First-principles data

Pt3TiTeSe7 (space group Cm), sheet, 2 layers by r2SCAN+rVV10 -> calculated band gap 0.21 eV
AgAlSTe (space group I212121) by DSH -> calculated band gap 2.23 eV
cubic WAl(111) slab (space group Fd-3m), 10.8 Å thick film by PBEsol+SOC -> calculated band gap 0.00 eV
NiBiTe (space group Pmn21), (110) surface, 12.7 Å film by HSEsol -> calculated band gap 0.00 eV
tetragonal Sc₅SiTe₄(100) slab (space group I4/m), 4.5 Å thick film by HSE06 -> calculated band gap 0.00 eV
rhombohedral Te₂As₂S (space group R-3m) by HSE12s -> calculated band gap 0.98 eV
tetragonal Ta₂Si (space group I4/mcm) by HSE06 -> calculated band gap 0.00 eV; vs measured: band gap = 0 eV (metallic, no gap)
β1-Ni₃Si by HSE06 -> calculated band gap 0.00 eV; vs measured: band gap = 0 eV (metallic, no gap)